crystal & space group & system & functional & remark & result \\
\hline
Ni$_{4}$Cd$_{3}$Ge$_{3}$ & P2/m, No. 10 & P = 10 GPa & PBE & - & density of states within about 0.2 eV of the Fermi level 0.323 states/eV per atom \\
ScInGa$_{2}$O$_{6}$ & Cm, No. 8 & +3% biaxial strain parallel to (001), zero out-of-plane strain & PBEsol & doubtful & hole mass (harmonic mean over directions) 4.828 m_e; energy relative to the unstrained cell 19.97 meV/atom \\